Calculated properties

Task: estimate the r2SCAN meta-GGA result for Gd₄Co₃Ga₁₆ [P4/mmm, no. 123].
Answer: ⟨q_Bader⟩(Gd) 1.36 e, ⟨q_Bader⟩(Co) -0.53 e and ⟨q_Bader⟩(Ga) -0.24 e

Q: What does r2SCAN meta-GGA give for CaGeN₂ [Pna2₁, no. 33]?
A: The ⟨q_Bader⟩(Ca) is 1.50 e, the ⟨q_Bader⟩(Ge) is 2.02 e and the ⟨q_Bader⟩(N) is -1.76 e.

Q: What does r2SCAN meta-GGA give for LaCeNi₂Ge₄ [Amm2, no. 38]?
A: The ⟨q_Bader⟩(La) is 1.51 e, the ⟨q_Bader⟩(Ce) is 1.50 e, the ⟨q_Bader⟩(Ni) is -0.47 e and the ⟨q_Bader⟩(Ge) is -0.52 e.

Task: estimate the r2SCAN+rVV10 result for La₃BiTe₃ [R3̄, no. 148].
Answer: ⟨q_Bader⟩(La) 1.64 e, ⟨q_Bader⟩(Bi) -1.35 e and ⟨q_Bader⟩(Te) -1.19 e

Task: estimate the r2SCAN meta-GGA result for Sc₂SnS [R3̄m, no. 166].
Answer: ⟨q_Bader⟩(Sc) 1.51 e, ⟨q_Bader⟩(Sn) -1.32 e and ⟨q_Bader⟩(S) -1.70 e

Q: What does r2SCAN meta-GGA give for CaFe6As4 [P-6m2]?
A: The ⟨q_Bader⟩(Ca) is 1.36 e, the ⟨q_Bader⟩(Fe) is 0.43 e and the ⟨q_Bader⟩(As) is -0.98 e.

Q: What does r2SCAN+rVV10 give for CaSnSb₂ [I4/mcm, no. 140]?
A: The ⟨q_Bader⟩(Ca) is 1.41 e, the ⟨q_Bader⟩(Sn) is 0.30 e and the ⟨q_Bader⟩(Sb) is -0.86 e.

Q: What does r2SCAN+U give for Y2V2O7 [P-1]?
A: The ⟨q_Bader⟩(Y) is 2.27 e, the ⟨q_Bader⟩(V) is 2.13 e and the ⟨q_Bader⟩(O) is -1.26 e.

Q: What does r2SCAN meta-GGA give for MgPdPt [Pm, no. 6]?
A: The ⟨q_Bader⟩(Mg) is 1.61 e, the ⟨q_Bader⟩(Pd) is -0.69 e and the ⟨q_Bader⟩(Pt) is -0.92 e.

Task: estimate the r2SCAN+U+rVV10 result for Na₃VCl₆ [C2, no. 5].
Answer: ⟨q_Bader⟩(Na) 0.88 e, ⟨q_Bader⟩(V) 1.80 e and ⟨q_Bader⟩(Cl) -0.74 e

Task: estimate the r2SCAN+rVV10 result for C₁₅H₆BrF₄N [P1̄, no. 2].
Answer: ⟨q_Bader⟩(C) 0.23 e, ⟨q_Bader⟩(H) 0.08 e, ⟨q_Bader⟩(N) -1.28 e, ⟨q_Bader⟩(Br) 0.08 e and ⟨q_Bader⟩(F) -0.68 e

Task: estimate the r2SCAN+rVV10 result for Ba₄SiAt₄ [C2/m, no. 12].
Answer: ⟨q_Bader⟩(Ba) 1.32 e, ⟨q_Bader⟩(Si) -2.18 e and ⟨q_Bader⟩(At) -0.77 e

Q: What does r2SCAN+rVV10 give for CdCN₃H₆Br₃ [C2/c, no. 15]?
A: The ⟨q_Bader⟩(Cd) is 1.05 e, the ⟨q_Bader⟩(C) is 1.88 e, the ⟨q_Bader⟩(N) is -1.31 e, the ⟨q_Bader⟩(H) is 0.47 e and the ⟨q_Bader⟩(Br) is -0.62 e.

Task: estimate the r2SCAN+rVV10 result for La₂ScZrSb₄ [P2/m, no. 10].
Answer: ⟨q_Bader⟩(La) 1.51 e, ⟨q_Bader⟩(Sc) 1.58 e, ⟨q_Bader⟩(Zr) 1.58 e and ⟨q_Bader⟩(Sb) -1.55 e

Q: What does r2SCAN+rVV10 give for K₂InI₃ [Immm, no. 71]?
A: The ⟨q_Bader⟩(K) is 0.82 e, the ⟨q_Bader⟩(In) is 0.63 e and the ⟨q_Bader⟩(I) is -0.76 e.

Q: What does r2SCAN meta-GGA give for LaSc₂Pd₄Zn [R3̄m, no. 166]?
A: The ⟨q_Bader⟩(La) is 1.53 e, the ⟨q_Bader⟩(Sc) is 1.58 e, the ⟨q_Bader⟩(Pd) is -1.23 e and the ⟨q_Bader⟩(Zn) is 0.23 e.

Task: estimate the r2SCAN+rVV10 result for CsCuPaTe₃ [Cmcm, no. 63].
Answer: ⟨q_Bader⟩(Cs) 0.78 e, ⟨q_Bader⟩(Cu) 0.17 e, ⟨q_Bader⟩(Pa) 1.89 e and ⟨q_Bader⟩(Te) -0.95 e

Task: estimate the r2SCAN meta-GGA result for Sr₂YRuO₆ [P2₁/c, no. 14].
Answer: ⟨q_Bader⟩(Sr) 1.62 e, ⟨q_Bader⟩(Y) 2.19 e, ⟨q_Bader⟩(Ru) 2.15 e and ⟨q_Bader⟩(O) -1.26 e

Task: estimate the r2SCAN+rVV10 result for Ba6Pt2IBr3 [C2/m].
Answer: ⟨q_Bader⟩(Ba) 1.23 e, ⟨q_Bader⟩(Pt) -1.92 e, ⟨q_Bader⟩(I) -0.88 e and ⟨q_Bader⟩(Br) -0.90 e

Q: What does r2SCAN meta-GGA give for ScRhP [P2₁/m, no. 11]?
A: The ⟨q_Bader⟩(Sc) is 1.60 e, the ⟨q_Bader⟩(Rh) is -0.59 e and the ⟨q_Bader⟩(P) is -1.02 e.

Task: estimate the r2SCAN meta-GGA result for Ti₁₂PtAl₃ [P4/mmm, no. 123].
Answer: ⟨q_Bader⟩(Ti) 0.57 e, ⟨q_Bader⟩(Pt) -2.73 e and ⟨q_Bader⟩(Al) -1.38 e

Task: estimate the r2SCAN meta-GGA result for Rb₂CeTeO₆ [Fm3̄m, no. 225].
Answer: ⟨q_Bader⟩(Rb) 0.84 e, ⟨q_Bader⟩(Ce) 2.41 e, ⟨q_Bader⟩(Te) 3.39 e and ⟨q_Bader⟩(O) -1.25 e

Q: What does r2SCAN+U+rVV10 give for V2OF7 [Pc]?
A: The ⟨q_Bader⟩(V) is 2.47 e, the ⟨q_Bader⟩(O) is -0.80 e and the ⟨q_Bader⟩(F) is -0.59 e.

Q: What does r2SCAN+rVV10 give for Cs₃PrAc₂Se₆ [C2/m, no. 12]?
A: The ⟨q_Bader⟩(Cs) is 0.78 e, the ⟨q_Bader⟩(Pr) is 1.91 e, the ⟨q_Bader⟩(Ac) is 2.01 e and the ⟨q_Bader⟩(Se) is -1.38 e.